amorphous InGaZnO4 quenched at 270 K/ps, In atom (with a share of the trapped electrons; neighbours O at 2.05, 2.12, 2.17 and 2.18 Å; nearest metal In at 3.05 Å; 4.28 Å from the defect) at interstitial H (charge -1; as a hydroxyl; nearest metals Zn at 2.3 Å, In at 2.5 Å, In at 2.6 Å, In at 2.7 Å and In at 2.9 Å)
functional: r2SCAN meta-GGA
remark: such values missed their lab check, which had only other elements; a learned potential made the glass; metals trap two of the electrons, and in HSE06 such forms are almost never as stable as charge +1
¹¹⁵In nuclear quadrupole coupling constant (C_Q): 279 MHz
EFG asymmetry parameter η: 0.46